{"compound": "Zr3O", "space_group": "R32, rhombohedral", "system": "(0001) face", "method": "DFT (r2SCAN)", "surface energy [J/m²]": 1.94}
{"compound": "Sc2TiN3", "space_group": "I4/mmm, tetragonal", "system": "(110) face", "method": "r2SCAN+rVV10", "surface energy [J/m²]": 1.57}
{"compound": "RbZn4(BO3)3", "space_group": "P2/c, monoclinic", "system": "(101) face", "method": "DFT (r2SCAN)", "surface energy [J/m²]": 0.83}
{"compound": "Hg8Bi", "space_group": "I4/mmm, tetragonal", "system": "(211) face", "method": "DFT (r2SCAN)", "remark": "perhaps lowered by a distortion", "surface energy [J/m²]": 0.15}
{"compound": "Li3LaPt2", "space_group": "C2/m, monoclinic", "system": "(20-1) face", "method": "DFT (r2SCAN)", "surface energy [J/m²]": 0.67}
{"compound": "Lu2Au2Sn", "space_group": "P4/mbm, tetragonal", "system": "(211) face", "method": "DFT (r2SCAN)", "surface energy [J/m²]": 1.12}
{"compound": "Ti4ZnN2", "space_group": "P63/mmc, hexagonal", "system": "(10-10) face", "method": "DFT (r2SCAN)", "surface energy [J/m²]": 1.94}
{"compound": "AuCdSb", "space_group": "F-43m, cubic", "system": "(100) face", "method": "DFT (r2SCAN)", "surface energy [J/m²]": 0.47}
{"compound": "MgFeIr", "space_group": "Imma, orthorhombic", "system": "(001) face", "method": "DFT (r2SCAN)", "surface energy [J/m²]": 1.85}
{"compound": "Ni2Pd", "space_group": "Immm", "system": "(051) surface", "method": "DFT (r2SCAN)", "surface energy [J/m²]": 1.89}
{"compound": "Mg14Ag13", "space_group": "Pm-3m, cubic", "system": "(100) face", "method": "DFT (r2SCAN)", "surface energy [J/m²]": 1.06}
{"compound": "Mg3Zr3N", "space_group": "Fd-3m, cubic", "system": "(110) face", "method": "r2SCAN+rVV10", "surface energy [J/m²]": 1.51}
{"compound": "CoPt8", "space_group": "I4/mmm, tetragonal", "system": "(110) face", "method": "DFT (r2SCAN)", "surface energy [J/m²]": 1.99}
{"compound": "ScGa7N8", "space_group": "Cm, monoclinic", "system": "(010) face", "method": "r2SCAN+rVV10", "surface energy [J/m²]": 2.62}
{"compound": "GaHf4N3", "space_group": "P63/mmc, hexagonal", "system": "(10-10) face", "method": "DFT (r2SCAN)", "surface energy [J/m²]": 1.85}
{"compound": "CeSnOS2", "space_group": "P4/nmm", "system": "(001) surface", "method": "DFT (r2SCAN)", "surface energy [J/m²]": 0.16}
{"compound": "TaPt3", "space_group": "P63/mmc, hexagonal", "system": "(30-31) face", "method": "DFT (r2SCAN)", "surface energy [J/m²]": 2.20}
{"compound": "In4As3Se", "space_group": "Pm-3m, cubic", "system": "(310) face", "method": "r2SCAN+rVV10", "surface energy [J/m²]": 0.65}
{"compound": "Sr3CaTi4O12", "space_group": "Pm, monoclinic", "system": "(101) face", "method": "DFT (r2SCAN)", "surface energy [J/m²]": 1.21}
{"compound": "MgHgSe2", "space_group": "I-42d, tetragonal", "system": "(101) face", "method": "r2SCAN+rVV10", "surface energy [J/m²]": 0.55}
{"compound": "Ba4As3", "space_group": "I-43d, cubic", "system": "(100) face", "method": "r2SCAN+rVV10", "surface energy [J/m²]": 0.45}
{"compound": "HfSnS3", "space_group": "Pnma, orthorhombic", "system": "(101) face", "method": "r2SCAN+rVV10", "surface energy [J/m²]": 0.29}
{"compound": "Nd3Pd5Sn5", "space_group": "C2/m, monoclinic", "system": "(100) face", "method": "DFT (r2SCAN)", "surface energy [J/m²]": 0.93}
{"compound": "LaNi3Ge2", "space_group": "Imma, orthorhombic", "system": "(101) face, NM calculation", "method": "DFT (r2SCAN)", "surface energy [J/m²]": 0.98}